First-principles data

Task: estimate the RPBE result for substitutional Zn at the Al site of the Σ5 (310)[001] symmetric tilt grain boundary in CsCl-type RhAl (1 solute atom per 0.84 nm²) (remark: not checked against measurements).
Answer: Rice-Wang change in the work of separation per solute atom (negative if embrittling) (solute at its most stable site on either fracture surface) -0.21 eV

Q: What does r²SCAN give for Ar impurity at the bcc-Mo Σ13(431)[-111] STGB (1 solute atom per 1.01 nm²) (remark: only its sign was checked against measurements)?
A: The Rice-Wang change in the work of separation per solute atom (negative if embrittling) (solute left where the cleavage finds it) is -5.27 eV and the change in the work of separation per area (solute left where the cleavage finds it) is -0.83 J/m².

Task: estimate the RPBE result for Si substituting for Al at the metastable form of the coincidence interface of Al-terminated θ-CuAl2(001) with N-terminated WC-type TaN(0001) (one solute atom per 1.08 nm², matched at 3:15 surface cells, rotated by 15°, TaN strained by 0.1% and -3.7%) (remark: the same calculation in r2SCAN missed its lab check; an idealized interface, with no sites tried inside the TaN; the clean interface may be only metastable; a lower structure may exist; the fracture surfaces are metastable; a lower, rearranged form isn't counted; the conductor would break within itself first).
Answer: Rice-Wang change in the work of separation per solute atom (negative if embrittling) (solute on the CuAl2 fracture surface) -0.08 eV

Q: What does RPBE give for Hf solute at a Σ17 [001](410) symmetric tilt GB in fcc Cu (1 solute atom per 0.79 nm²) (remark: only its sign in r2SCAN was checked against measurements)?
A: The Rice-Wang change in the work of separation per solute atom (negative if embrittling) (solute left where the cleavage finds it) is 1.41 eV.

Q: What does r²SCAN give for substitutional Zr at the Ir site of the Σ5 (310)[001] symmetric tilt grain boundary in CsCl-type IrAl (1 solute atom per 0.85 nm²) (remark: not checked against measurements)?
A: The Rice-Wang change in the work of separation per solute atom (negative if embrittling) (solute at its most stable site on either fracture surface) is -0.97 eV, the change in the work of separation per area (solute at its most stable site on either fracture surface) is -0.18 J/m² and the free-surface segregation energy from a substitutional site in bulk IrAl (negative if bound) (solute at its most stable site on either fracture surface) is -3.80 eV.

Q: What does r²SCAN give for Ti substituting for Ni at the Σ11 (113)[1-10] symmetric tilt grain boundary in fluorite NiSi2 (one solute atom per 0.72 nm²) (remark: not checked against measurements; the cut leaves faces that lie above the crystal's plain ones)?
A: The Rice-Wang change in the work of separation per solute atom (negative if embrittling) (solute at its most stable site on either fracture surface) is -0.49 eV, the change in the work of separation per area (solute at its most stable site on either fracture surface) is -0.11 J/m² and the free-surface segregation energy from its most stable form, off the lattice sites beside an empty Ni site, in bulk NiSi2 (negative if bound) (solute at its most stable site on either fracture surface) is -1.44 eV.

Q: What does RPBE give for Mn at the [1-210](20-21) STGB in hcp Ru (tilt axis [1-210], boundary plane (20-21)) (1 solute atom per 0.72 nm²) (remark: only its sign in r2SCAN was checked against measurements)?
A: The Rice-Wang change in the work of separation per solute atom (negative if embrittling) (solute at its most stable site on either fracture surface) is -0.28 eV.

Q: What does RPBE give for interstitial H at the coincidence interface of Si-terminated NiSi2(111) with O-terminated α-quartz SiO2(0001) (one solute atom per 0.88 nm², matched at 7:4 surface cells, rotated by 19.1°, SiO2 strained by 2.4% and 2.4%) (remark: the same calculation in r2SCAN missed its lab check; an idealized interface, with no sites tried inside the SiO2; the partner has distorted; the conductor would break within itself first; the bare oxygen-rich face may have a lower form)?
A: The Rice-Wang change in the work of separation per solute atom (negative if embrittling) (solute on the NiSi2 fracture surface) is -0.31 eV.

Q: What does GGA-PBEsol give for the Cl-for-Si substitution at the NiSi2(111)/3C-SiC(111) coincidence-lattice interface with Si/Si terminations (1 solute per 1.13 nm², 9:13 surface unit cell match, twist angle 13.9°, SiC strain 2.9% and 2.9%) (remark: the same calculation in r2SCAN missed its lab check; an idealized interface, with no sites tried inside the SiC; the conductor would break within itself first)?
A: The Rice-Wang change in the work of separation per solute atom (negative if embrittling) (solute on the NiSi2 fracture surface) is -1.20 eV.

Q: What does r²SCAN give for Ti at the coincidence interface of Rh(111) with Ti(0001) (A = 1.00 nm² per solute, coincidence lattice of 16:13 surface meshes, azimuthal rotation 13.9°, Ti strained by 1.6% and 1.6%) (remark: this method missed its lab check; an idealized interface, with no sites tried inside the Ti; the conductor would break within itself first)?
A: The Rice-Wang change in the work of separation per solute atom (negative if embrittling) (solute on the Rh fracture surface) is -0.50 eV and the change in the work of separation per area (solute on the Rh fracture surface) is -0.08 J/m².

Task: estimate the GGA-PBEsol result for Co at the coincidence boundary between Cu (111) and Mo (110) (A = 1.11 nm² per solute, coincidence lattice of 10:8 surface meshes, azimuthal rotation 5.3°, Mo strained by 0.3% and -1.7%) (remark: the same calculation in r2SCAN missed its lab check; an idealized interface, with no sites tried inside the Mo; the conductor would break within itself first).
Answer: Rice-Wang change in the work of separation per solute atom (negative if embrittling) (solute on the Mo fracture surface) 0.39 eV

Task: estimate the r²SCAN result for Mo substituting for Al at the (211) twin boundary in θ-CuAl2 (one solute atom per 0.74 nm²) (remark: not checked against measurements).
Answer: Rice-Wang change in the work of separation per solute atom (negative if embrittling) (solute at its most stable site on either fracture surface) 0.68 eV, change in the work of separation per area (solute at its most stable site on either fracture surface) 0.15 J/m² and free-surface segregation energy from a substitutional site in bulk CuAl2 (negative if bound) (solute at its most stable site on either fracture surface) -0.21 eV